First-principles data

Within transition-state theory on r²SCAN+rVV10 (no better than guessing on published processes), the initial uptake of MoOCl4 with no inhibitor on W(110) surface with a (2×1) half layer of O in threefold sites versus amorphous SiO2 having 4.1 OH per nm² (P_prec = 10 Pa) (remark: this method missed its lab check on sticking probabilities; first steps on ideal surfaces, not a film's selectivity; one patch of a glass that a learned potential made; the slab has a lower form; this approach missed its lab check on selectivity; uptake on O-covered W may be too high) is found to have a decimal logarithm of the uptake-rate ratio O-covered W : SiO2 at 250 °C of 1.2, a decimal logarithm of the uptake-rate ratio O-covered W : SiO2 at 400 °C of 1.8 and a decimal logarithm of the uptake-rate ratio O-covered W : SiO2 at 550 °C of 2.3.